{"compound": "a-SiO₂ with a surface OH coverage of 4.1 per nm²", "system": "(cyclopentadienyl)tris(dimethylamido)hafnium adsorbed on a full inhibitor layer of 1,3-dimethylimidazol-2-ylidene (bound by IMe + H* → C5H9N2*; 0.7 per nm²), 1.45 nm² periodic slab, gas held at 10 Pa", "method": "transition-state theory on optB88-vdW//r2SCAN+rVV10", "remark": "not checked against measurements; one patch of a glass that a learned potential made; the slab has a lower form; with estimated vibrations", "log10 of the equilibrium fractional coverage by the intact molecule, ignoring reactions (250 °C)": -8.4}
{"compound": "bare Ru(0001)", "system": "(1,3-cyclohexadiene)(p-cymene)ruthenium adsorbed on a full inhibitor layer of butanethiol (bound by BuSH → C4H9S* + ½ H2; 5.7 per nm²), 1.57 nm² cell, gas at 10 Pa", "method": "transition-state theory on optB88-vdW//r2SCAN+rVV10", "remark": "not checked against measurements; with estimated vibrations", "log10 of the equilibrium fractional coverage by the intact molecule, ignoring reactions (250 °C)": -7.3}
{"compound": "a-HfO₂ with a surface OH coverage of 6.7 per nm²", "system": "bis(cyclopentadienyl)dimethylhafnium adsorbed on a full inhibitor layer of aniline (bound by aniline + OH* → C6H6N* + H2O; 4.2 per nm²), 1.19 nm² periodic slab, gas held at 10 Pa", "method": "transition-state theory on rev-vdW-DF2//r2SCAN+rVV10", "remark": "not checked against measurements; one patch of a glass that a learned potential made; with estimated vibrations", "log10 of the equilibrium fractional coverage by the intact molecule, ignoring reactions (250 °C)": -9.2}
{"compound": "amorphous Si₃N₄ film surface with NH₂ and NH site densities of 4.3 and 4.3 nm⁻², respectively", "system": "WF6 adsorbed on a full inhibitor layer of acetylacetone (enol) (bound by Hacac + NH2* → C5H7O2* + NH3; 3.4 per nm²), 1.16 nm² periodic slab, gas held at 10 Pa", "method": "transition-state theory on rev-vdW-DF2//r2SCAN+rVV10", "remark": "not checked against measurements; its electronic state is in doubt; one patch of a glass that a learned potential made; the slab has a lower form; with estimated vibrations", "log10 of the equilibrium fractional coverage by the intact molecule, ignoring reactions (400 °C)": -10.3}